{"formula": "chalcopyrite copper thiogallate", "sg": "I-42d", "case": "temperature: 300", "xc": "r2SCAN meta-GGA", "lattice thermal conductivity in its best direction at 300 K by the Boltzmann equation in r2SCAN [W/(m K)]": 12.05, "lattice thermal conductivity in its worst direction at 300 K by the Boltzmann equation in r2SCAN [W/(m K)]": 10.57, "ratio of the best direction's lattice thermal conductivity to the worst's at 300 K by the Boltzmann equation in r2SCAN": 1.14, "mean lattice thermal conductivity with one isotope of each element at 300 K by the Boltzmann equation in r2SCAN [W/(m K)]": 11.14, "mean width of the phonons, as a share of their frequency, at 300 K by the Boltzmann equation in r2SCAN [%]": 2.8, "share of the lattice thermal conductivity that is tunnelling between modes at 300 K by the Boltzmann equation in r2SCAN [%]": 2}
{"formula": "La2ZnO2Te2", "sg": "P-4m2", "case": "temperature: 300, grain: 20", "xc": "r2SCAN meta-GGA", "lattice thermal conductivity in its best direction at 300 K by the Boltzmann equation in r2SCAN [W/(m K)]": 6.15, "mean lattice thermal conductivity with one isotope of each element at 300 K by the Boltzmann equation in r2SCAN [W/(m K)]": 5.05, "share of the heat-carrying phonons' scattering that is by four-phonon collisions at 300 K by the Boltzmann equation in r2SCAN [%]": 6, "free path beyond which half of the heat is carried at 300 K by the Boltzmann equation in r2SCAN [nm]": 27.7}
{"formula": "KSb", "sg": "P212121", "case": "temperature: 300", "xc": "r²SCAN+rVV10", "lattice thermal conductivity in its best direction at 300 K by the Boltzmann equation in r2SCAN [W/(m K)]": 0.58, "mean lattice thermal conductivity with one isotope of each element at 300 K by the Boltzmann equation in r2SCAN [W/(m K)]": 0.40, "mean width of the phonons, as a share of their frequency, in r2SCAN with dispersion forces at 300 K [%]": 4.8, "share of the lattice thermal conductivity that is tunnelling between modes in r2SCAN with dispersion forces at 300 K [%]": 27, "share of the heat-carrying phonons' scattering that is by four-phonon collisions at 300 K by the Boltzmann equation in r2SCAN [%]": 18, "free path beyond which half of the heat is carried at 300 K by the Boltzmann equation in r2SCAN [nm]": 6.9}
{"formula": "Cs2PoO3", "sg": "P21/c", "case": "temperature: 300", "xc": "r2SCAN meta-GGA", "lattice thermal conductivity in its best direction at 300 K by the Boltzmann equation in r2SCAN [W/(m K)]": 0.77, "mean lattice thermal conductivity with one isotope of each element at 300 K by the Boltzmann equation in r2SCAN [W/(m K)]": 0.67, "share of the heat-carrying phonons' scattering that is by four-phonon collisions at 300 K by the Boltzmann equation in r2SCAN [%]": 16, "free path beyond which half of the heat is carried at 300 K by the Boltzmann equation in r2SCAN [nm]": 8.2, "lattice thermal conductivity along a at 300 K by the Boltzmann equation in r2SCAN [W/(m K)]": 0.57, "lattice thermal conductivity along b at 300 K by the Boltzmann equation in r2SCAN [W/(m K)]": 0.72}
{"formula": "lithium zinc fluoride Li2ZnF4", "sg": "C2/m", "xc": "r2SCAN meta-GGA", "lattice thermal conductivity in its best direction at 300 K by the Boltzmann equation in r2SCAN [W/(m K)]": 4.09, "free path beyond which half of the heat is carried at 300 K by the Boltzmann equation in r2SCAN [nm]": 8.0, "mean lattice thermal conductivity with one isotope of each element at 300 K by the Boltzmann equation in r2SCAN [W/(m K)]": 3.37, "share of the heat-carrying phonons' scattering that is by four-phonon collisions at 300 K by the Boltzmann equation in r2SCAN [%]": 31}
{"formula": "Si3P2", "sg": "C2/m", "case": "temperature: 300", "xc": "r2SCAN meta-GGA", "lattice thermal conductivity in its best direction at 300 K by the Boltzmann equation in r2SCAN [W/(m K)]": 76.05, "lattice thermal conductivity in r2SCAN at 300 K in the worst direction [W/(m K)]": 6.74, "ratio of the lattice thermal conductivity in r2SCAN at 300 K in the best direction to that in the worst": 11.3, "mean lattice thermal conductivity with one isotope of each element at 300 K by the Boltzmann equation in r2SCAN [W/(m K)]": 39.99, "mean width of the phonons, as a share of their frequency, in r2SCAN at 300 K [%]": 0.4, "share of the lattice thermal conductivity that is tunnelling between modes at 300 K by the Boltzmann equation in r2SCAN [%]": 0.0}
{"formula": "CoRh(BO3)2", "sg": "R-3", "case": "temperature: 300, grain: 20", "xc": "r2SCAN meta-GGA", "lattice thermal conductivity in its best direction at 300 K by the Boltzmann equation in r2SCAN [W/(m K)]": 64.44, "mean lattice thermal conductivity with one isotope of each element at 300 K by the Boltzmann equation in r2SCAN [W/(m K)]": 60.21, "share of the heat-carrying phonons' scattering that is by four-phonon collisions at 300 K by the Boltzmann equation in r2SCAN [%]": 2, "free path beyond which half of the heat is carried at 300 K by the Boltzmann equation in r2SCAN [nm]": 163.2}
{"formula": "CaYO(BO3)", "sg": "Pnma", "case": "temperature: 300", "xc": "r2SCAN meta-GGA", "lattice thermal conductivity in its best direction at 300 K by the Boltzmann equation in r2SCAN [W/(m K)]": 7.61, "mean lattice thermal conductivity with one isotope of each element at 300 K by the Boltzmann equation in r2SCAN [W/(m K)]": 5.26, "share of the heat-carrying phonons' scattering that is by four-phonon collisions at 300 K by the Boltzmann equation in r2SCAN [%]": 11, "free path beyond which half of the heat is carried at 300 K by the Boltzmann equation in r2SCAN [nm]": 23.3}
{"formula": "PrZrO2N", "sg": "P21/c", "xc": "r2SCAN meta-GGA", "lattice thermal conductivity in its best direction at 300 K by the Boltzmann equation in r2SCAN [W/(m K)]": 5.93, "free path beyond which half of the heat is carried at 300 K by the Boltzmann equation in r2SCAN [nm]": 65.7, "mean lattice thermal conductivity with one isotope of each element at 300 K by the Boltzmann equation in r2SCAN [W/(m K)]": 5.43, "share of the heat-carrying phonons' scattering that is by four-phonon collisions at 300 K by the Boltzmann equation in r2SCAN [%]": 6}
{"formula": "RbAcZr2O6", "sg": "Pmn21", "case": "temperature: 300", "xc": "r2SCAN meta-GGA", "lattice thermal conductivity in its best direction at 300 K by the Boltzmann equation in r2SCAN [W/(m K)]": 2.25, "mean lattice thermal conductivity with one isotope of each element at 300 K by the Boltzmann equation in r2SCAN [W/(m K)]": 2.20, "share of the heat-carrying phonons' scattering that is by four-phonon collisions at 300 K by the Boltzmann equation in r2SCAN [%]": 15, "free path beyond which half of the heat is carried at 300 K by the Boltzmann equation in r2SCAN [nm]": 12.3}
{"formula": "LuCo3O6", "sg": "C2/m", "case": "temperature: 300", "xc": "r2SCAN meta-GGA", "lattice thermal conductivity in its best direction at 300 K by the Boltzmann equation in r2SCAN [W/(m K)]": 41.12, "mean lattice thermal conductivity with one isotope of each element at 300 K by the Boltzmann equation in r2SCAN [W/(m K)]": 28.55, "share of the heat-carrying phonons' scattering that is by four-phonon collisions at 300 K by the Boltzmann equation in r2SCAN [%]": 3, "free path beyond which half of the heat is carried at 300 K by the Boltzmann equation in r2SCAN [nm]": 33.0}
{"formula": "potassium mercury arsenide K4HgAs2", "sg": "R-3m", "case": "temperature: 300", "xc": "r²SCAN+rVV10", "lattice thermal conductivity in its best direction at 300 K by the Boltzmann equation in r2SCAN [W/(m K)]": 1.16, "lattice thermal conductivity in its worst direction at 300 K by the Boltzmann equation in r2SCAN [W/(m K)]": 1.15, "ratio of the best direction's lattice thermal conductivity to the worst's at 300 K by the Boltzmann equation in r2SCAN": 1.01, "mean lattice thermal conductivity with one isotope of each element at 300 K by the Boltzmann equation in r2SCAN [W/(m K)]": 1.16, "mean width of the phonons, as a share of their frequency, in r2SCAN with dispersion forces at 300 K [%]": 3.6, "share of the lattice thermal conductivity that is tunnelling between modes in r2SCAN with dispersion forces at 300 K [%]": 9}